With r2SCAN ΔSCF on r2SCAN+rVV10 geometries, we obtain for a Ta atom (bonded to 5 F, and to O of the surface) of intact adsorbed TaF5 on Ru(0001) with one hcp-bound O atom per four top-layer Ru atoms (2×2 periodicity) (coverage 0.99 per nm²) (remark: its lab check passed, but had no case like this; its calibration, in a metal, may not carry over; less sure for a transition metal in a compound) a Ta 4f7/2 BE (vs. E_F, one-point calibration to experiment) of 26.60 eV. With PBEsol ΔSCF on r2SCAN+rVV10 geometries, we obtain for a surface Ta atom (bonded to 6 O; 2.8 Å below the surface's top heavy atom; one of 3 alike) of amorphous Ta₂O₅ with 4.7 OH groups/nm² (remark: its lab check passed, but had no case like this; one small patch, and a learned potential made the glass; the surface is metastable, as it has a lower form; its calibration, in a metal, may not carry over; less sure for a transition metal in a compound) a Ta 4f7/2 ionization potential (IP, relative to vacuum, aligned to one experimental line) of 30.28 eV. With RPBE ΔSCF on r2SCAN+rVV10 geometries, we obtain for a surface Ta atom (bonded to 3 N; level with the surface's top heavy atom; one of 12 alike) of bare θ-TaN(0001), ending in Ta (remark: its lab check passed, but had no case like this; its calibration, in a metal, may not carry over) a Ta 4f7/2 BE (vs. E_F, one-point calibration to experiment) of 22.57 eV. With r2SCAN ΔSCF on r2SCAN+rVV10 geometries, we obtain for a Ta atom (in C8H24N4Ta; bonded to 4 N, and to 2 Mo of the surface) of reacted Ta(NMe2)5 (split into C8H24N4Ta (on Mo) and C2H6N (on Mo)) on clean Mo(110) (coverage 0.89 per nm²) (remark: its lab check passed, but had no case like this; its calibration, in a metal, may not carry over; other products may be lower; less sure for a transition metal in a compound) a Ta 4f7/2 BE (vs. E_F, one-point calibration to experiment) of 23.65 eV. Calculations on a surface Ta atom (bonded to 10 Ta, and to O of the adsorbate; level with the adsorbate-free surface's top heavy atom; one of 2 alike) beside reacted H2O (split into OH (on Ta) and H (on Ta)) on clean Ta(110) (coverage 0.81 per nm²) with PBEsol ΔSCF on r2SCAN+rVV10 geometries (remark: other products may be lower) yield a Ta 4f7/2 BE (vs. E_F, one-point calibration to experiment) of 22.04 eV and a XPS chemical shift of Ta 4f7/2 from the substrate component of 0.47 eV. Calculations on a Ta atom (in Cl4Ta; bonded to 4 Cl, and to 2 O of the surface) of the adsorbed product of the step O-H* + TaCl5 → O-TaCl4* + HCl on α-cristobalite SiO2(101) with 4.9 single silanols per nm² (coverage 0.61 per nm²) with PBEsol ΔSCF on r2SCAN+rVV10 geometries (remark: its lab check passed, but had no case like this; its calibration, in a metal, may not carry over; the product may have lower forms; less sure for a transition metal in a compound) yield a binding energy E_b of the tantalum 4f7/2 level with respect to the vacuum level of the surface without adsorbates (calibrated to one measured line) of 32.44 eV. With PBEsol ΔSCF on r2SCAN+rVV10 geometries, we obtain for a Ta atom (in C8H24N4Ta; bonded to 4 N, and to Rh of the surface) of reacted Ta(NMe2)5 (split into C8H24N4Ta (on Rh) and C2H6N (on Rh)) on clean Rh(111) (coverage 1.01 per nm²) (remark: its lab check passed, but had no case like this; its calibration, in a metal, may not carry over; other products may be lower; less sure for a transition metal in a compound) a Ta 4f7/2 BE (vs. E_F, one-point calibration to experiment) of 23.75 eV. With PBEsol ΔSCF on r2SCAN+rVV10 geometries, we obtain for a Ta atom (in Cl4Ta; bonded to 4 Cl, and to 3 Ir of the surface) of the adsorbed product of the step TaCl5 → TaCl4* + Cl* on clean Ir(111) (coverage 0.98 per nm²) (remark: its lab check passed, but had no case like this; its calibration, in a metal, may not carry over; the product may have lower forms; less sure for a transition metal in a compound) a Ta 4f7/2 BE (vs. E_F, one-point calibration to experiment) of 24.14 eV. With r2SCAN ΔSCF on r2SCAN+rVV10 geometries, we obtain for a Ta atom (bonded to 5 N, and to O of the surface) of intact adsorbed Ta(NMe2)5 on dimerized Si(100) (2×1) fully covered by OH/H pairs, one per dimer, with the OH groups in line along one side of the row (coverage 0.85 per nm²) (remark: its lab check passed, but had no case like this; its calibration, in a metal, may not carry over; less sure for a transition metal in a compound) a binding energy E_b of the tantalum 4f7/2 level with respect to the vacuum level of the surface without adsorbates (calibrated to one measured line) of 28.96 eV. With r2SCAN ΔSCF on r2SCAN+rVV10 geometries, we obtain for TaC(100) (clean surface) (remark: its lab check passed, but had no case like this; its calibration, in a metal, may not carry over) a Ta 4f7/2 XPS peak position in the bulk (interior line, binding energy from the Fermi level, calibrated to one measured peak) of 23.63 eV. Calculations on a Ta atom (in C10H30N5Ta; bonded to 5 N, and to O of the surface) of reacted Ta(NMe2)5 (split into C8H24N4Ta (on Ga and O) and C2H6N (on Ga)) on bare a-InGaZnO₄ surface (coverage 0.86 per nm²) with HSE06 ΔSCF on r2SCAN+rVV10 geometries (remark: its lab check passed, but had no case like this; one small patch, and a learned potential made the glass; its calibration, in a metal, may not carry over; other products may be lower; less sure for a transition metal in a compound) yield a binding energy E_b of the tantalum 4f7/2 level with respect to the vacuum level of the surface without adsorbates (calibrated to one measured line) of 30.89 eV. With PBEsol ΔSCF on r2SCAN+rVV10 geometries, we obtain for a Ta atom (in Cl4Ta; bonded to 4 Cl, and to 3 O of the surface) of the adsorbed product of the step O-H* + TaCl5 → O-TaCl4* + HCl on hydroxylated alpha-phase Al₂O₃ (0001) with 15.3 × 10¹⁴ bridging OH groups per cm² (coverage 0.73 per nm²) (remark: its lab check passed, but had no case like this; its calibration, in a metal, may not carry over; the product may have lower forms; less sure for a transition metal in a compound) a binding energy E_b of the tantalum 4f7/2 level with respect to the vacuum level of the surface without adsorbates (calibrated to one measured line) of 30.28 eV. Calculations on a Ta atom (in Cl4H5HfN3Ta; bonded to 2 N and 4 Cl) of the adsorbed product of the step Hf-N-H* + TaCl5 → Hf-N-TaCl4* + HCl (earlier: HfCl4 binds at N-H and loses Cl as HCl, then NH3 replaces the grafted group's Cl with NH2, releasing HCl (three times)) on (0001) surface of β-Si₃N₄ with NH₂ and NH coverages of 6.0 and 6.0 nm⁻² (coverage 0.67 per nm²) with r2SCAN ΔSCF on r2SCAN+rVV10 geometries (remark: its lab check passed, but had no case like this; its calibration, in a metal, may not carry over; the product may have lower forms; less sure for a transition metal in a compound) yield a binding energy E_b of the tantalum 4f7/2 level with respect to the vacuum level of the surface without adsorbates (calibrated to one measured line) of 29.44 eV.